Computed values

Within SevenNet-0 (machine-learned potential), AuBiH4 (Cmmm) (remark: doubtful: it includes the strain energy of another functional's geometry) is found to have a formation energy from the elements of 0.39 eV per atom.
FeZnS3O8 (C2) was studied in PBE+U, where its maximum site-projected spin moment equals 3.760 Bohr magnetons.
AuAl2Bi2 (C2/c) (+0.5% uniaxial strain along [001]) was studied in DFT-PBEsol, where its longest Al bond length in the first coordination shell equals 2.600 Å and its mean transverse normal strain equals -0.159 %.
AgIn (C2/m) was studied in DFT-r2SCAN, where its frequency of the lowest Γ-point optical mode (negative values denote imaginary frequencies) equals 56.90 cm⁻¹.
MoNiSi2 (P2_1) was studied in DFT-PBE (remark: doubtful: it includes the strain energy of another functional's geometry), where its formation energy from the elements equals -0.36 eV per atom.
TiPtSi2 (Pmn2_1) was studied in DFT-PBEsol, where its crystal density equals 8.783 g/cm^3, its mean distance to the closest neighbouring atom equals 2.540 Å, its lattice constant a equals 4.019 Å, its unit cell dimension b equals 5.558 Å, its unit-cell edge length c equals 5.063 Å and its mean distance between the platinum site and the 7 closest atoms equals 2.541 Å.
Within DFT-PBEsol, AlTaS4 (Cmmm) (+1% uniaxial strain along [100]) is found to have a volume per atom of 19.5 Å^3/atom.
Within DFT-r2SCAN, ScZrCo2In (Cmmm) (at 7.5 GPa) is found to have a N(E) within ~0.2 eV of EF of 0.887 states/eV per atom.
Ni2SiO4 (Fd-3m) (+2.4% biaxial strain in the (111) plane, other dimensions held) was studied in AM05, where its magnetic moment equals 0.57 Bohr magnetons per atom.
In2PAs (Cm) (-1% uniaxial strain along [100]) was studied in MACE-MPA-0 (machine-learned potential), where its strain energy Es equals 0.565 meV atom⁻¹ and its uniaxial stress (tension positive) equals -0.658 GPa.
InGaAl2Sb4 (Cm) (+1% uniaxial strain along [001]) was studied in HSE06@PBE, where its computed minimum vertical band gap equals 1.028 eV.
Within Stillinger-Weber (force field), ZnHgSeTe (P3m1) (remark: without LO-TO splitting) is found to have a highest optical phonon frequency at Γ of 291 cm⁻¹.
Within DFT-PBEsol, TiW (Cmmm) (-1% biaxial strain in the (001) plane) is found to have a frequency of the lowest Γ-point optical mode (negative values denote imaginary frequencies) of 153.3 cm⁻¹.
Rb4GaNbF12 (P-3m1) was studied in PET-MAD-S 1.6 (machine-learned potential), where its GH equals 11.12 GPa, its polycrystalline Young's modulus (Hill) equals 28.21 GPa, its C11 equals 49.83 GPa, its C12 equals 17.71 GPa, its C13 equals 9.53 GPa and its C33 equals 24.46 GPa.
potassium dichloroargentate (Cm) was studied in DFT-PBEsol (remark: without LO-TO splitting), where its highest optical phonon frequency at Γ equals 216 cm⁻¹.
GaAl6P7 (I-4m2) was studied in PET-OMat-S+D3(BJ) (machine-learned potential), where its C44 equals 62.34 GPa, its Poisson's ratio (Hill) equals 0.267, its theoretical Vickers hardness (Hv, empirical model) equals 7.222 GPa, its vL (polycrystal) equals 7.572 km/s, its isotropic aggregate VS equals 4.267 km/s and its Debye temperature from elastic constants equals 518.5 K.
pseudocubic cadmium indium selenide (-2.4% uniaxial strain along [100]) was studied in DFT-PBEsol, where its strain energy Es equals 1.236 meV atom⁻¹ and its uniaxial stress (tension positive) equals -0.538 GPa.
Na3Fe3PdO8 (R-3m) was studied in DFT-PBE (remark: not the ground state; doubtful: so small a gap may close between the k-points), where its computed energy band gap equals 0.03 eV.
In3Al3N5P (P3m1) was studied in DFT-r2SCAN, where its lattice constant a equals 3.440 Å, its unit-cell edge length c equals 16.89 Å, its crystal density equals 5.050 g/cm^3, its mean distance to the closest neighbouring atom equals 2.003 Å, its minimum first-shell distance around N equals 1.858 Å and its longest N bond length in the first coordination shell equals 2.194 Å.
Within PET-OMat-S (machine-learned potential), Li3Al2NiO6 (C2/m) is found to have a compression modulus of 133 GPa.
Within DFT-PBEsol, Al4N3F3 (C2) (+2% biaxial strain in the (001) plane) is found to have a mh* (harmonic average over directions) of 2.131 m_0.
Co2PtSi6 (P-3m1) was studied in PET-OMat-S (machine-learned potential), where its GH equals 50.32 GPa, its polycrystalline Young's modulus (Hill) equals 135.4 GPa, its C11 equals 213.8 GPa, its C12 equals 97.73 GPa, its C13 equals 121.3 GPa and its C33 equals 206.1 GPa.
A sheet of Ti3SnS8 was studied in DFT-PBE, where its formation energy from the elements equals -1.02 eV per atom.
Rb5AuSe3 (P-62m) (on the lattice of Rb5AgSe3) was studied in r2SCAN+D3(BJ) (remark: doubtful), where its mh* (harmonic average over directions) equals 2.747 m_0.
copper(I) aluminate (P3m1) was studied in SevenNet-0 (machine-learned potential), where its frequency of the lowest Γ-point optical mode (negative values denote imaginary frequencies) equals 39.47 cm⁻¹.
Within DFT-r2SCAN, IrRhNiAl3 (P4mm) (remark: doubtful: it includes the strain energy of another functional's geometry) is found to have a formation energy from the elements of -0.97 eV per atom.
TaW2MoN4 (P3m1) was studied in DFT-PBE (remark: doubtful: it includes the strain energy of another functional's geometry), where its formation energy from the elements equals -0.21 eV per atom.
Within DFT-r2SCAN, GeSi3O8 (P3) (at 1.5 GPa) is found to have a volume strain εV of -3.780 %.
TaNb2AsO10 (Pm) (at 12 GPa) was studied in GLLB-SC, where its computed energy band gap equals 2.02 eV.
Within DFT-PBEsol, HfZr3Se8 (P-43m) (at 0.5 GPa) is found to have a volume per atom of 23.0 Å^3/atom.
MoVS4 (P-6m2) (-0.8% biaxial strain in the (0001) plane) was studied in PBE+D3(BJ), where its volume per atom equals 16.6 Å^3/atom.
CoAgAl (P3m1) (+0.8% biaxial strain in the (0001) plane) was studied in DFT-PBE, where its N(E) within ~0.2 eV of EF equals 0.745 states/eV per atom, its average Fermi velocity equals 3.182 10⁵ m/s, its DOS spin polarization near EF equals -45.57 %, its maximum site-projected spin moment equals 1.121 Bohr magnetons, its strain energy Es equals 1.077 meV atom⁻¹ and its average in-plane stress (tensile positive) equals 1.666 GPa.